Computed values

formula & symmetry & functional & remark & magnetic moment [μB per atom] \\
\hline
Cs₂AlAs₃O₁₂ & R3̄m, No. 166 & r2SCAN meta-GGA & - & 0.22 \\
potassium hexabromopalladate & I4/m, No. 87 & r2SCAN+rVV10 & - & 0.00 \\
wurtzite-derived Mg₂SbN₃ & - & r2SCAN+rVV10 & - & 0.00 \\
Al2S3 & Cc & r2SCAN meta-GGA & - & 0.00 \\
CsRbO & F4̄3m, No. 216 & r2SCAN+rVV10 & - & 0.00 \\
Ba₂Cd₂OS₃ & Pmc2₁, No. 26 & r2SCAN meta-GGA & - & 0.00 \\
Ti₂NbSb & P4₂/mmc, No. 131 & r2SCAN meta-GGA & - & 0.44 \\
YAuAs & P6₃/mmc, No. 194 & r2SCAN meta-GGA & - & 0.00 \\
Sc₃Ir₃SnP₂ & P6̄2m, No. 189 & r2SCAN meta-GGA & - & 0.00 \\
Pd₂Hg₂In & P4/mbm, No. 127 & r2SCAN meta-GGA & - & 0.00 \\
SrBiO₂Cl & Cmcm, No. 63 & r2SCAN+D3 & - & 0.00 \\
Ge₆SiAs₄ & Cm, No. 8 & r2SCAN+rVV10 & - & 0.00 \\
lead(II) carbonate & R3m, No. 160 & DFT (PBEsol) & - & 0.00 \\
Lu₂O₂ClF & P4/nmm, No. 129 & optB86b-vdW & - & 0.00 \\
MnP-type PdSn & - & r2SCAN+rVV10 & - & 0.00 \\
ScNb2Al & Fm-3m & r2SCAN+rVV10 & - & 0.00 \\
NaSc(CN₂)₂ & P2/m, No. 10 & r2SCAN+rVV10 & - & 0.00 \\
Nb₆MoC₆ & R3̄, No. 148 & r2SCAN meta-GGA & - & 0.00 \\
ScHfN₂ & P6₃/mmc, No. 194 & r2SCAN meta-GGA & the magnetic order is undecided & 0.05 \\
NaCrSe & P4/nmm, No. 129 & r2SCAN+rVV10 & - & 0.00 \\
LiCaMgSiN₃ & C2/m, No. 12 & r2SCAN meta-GGA & - & 0.00 \\
Na2O & P63mc & r2SCAN meta-GGA & - & 0.00 \\
antimony selenide iodide & F4̄3m, No. 216 & r2SCAN+rVV10 & - & 0.00 \\
SrHg₂Sn₂ & I4/mmm, No. 139 & DFT (PBEsol) & - & 0.00 \\
BaSeS & Cc, No. 9 & vdW-DF-cx & - & 0.00 \\
CaBN & Cmcm, No. 63 & r2SCAN meta-GGA & - & 0.00 \\
CrBr2 & P42/mnm & r2SCAN+rVV10 & - & 1.33 \\
Au3TaTe4 & I-42m & r2SCAN+rVV10 & - & 0.00 \\
jeppeite (potassium hexatitanate) & - & HSE06 hybrid DFT & - & 0.00 \\
Ca₂BrF₂ & P4mm, No. 99 & optB86b-vdW & - & 0.00 \\
Na2Al4O7 & P-31m & r2SCAN+rVV10 & - & 0.00 \\
Nb₂Se & P4/nmm, No. 129 & r2SCAN+D4 & - & 0.00 \\